Simulation summary

r²SCAN+rVV10 run on β-Si3N4(0001) with 6.0 NH2 and 6.0 NH per nm², reaction N-H* + B(NMe2)3 → N-B(NMe2)2* + HNMe2 (first ligand exchange), 1.50 nm² cell finished: B–N interatomic distance for the new bond in the product structure = 1.44 Å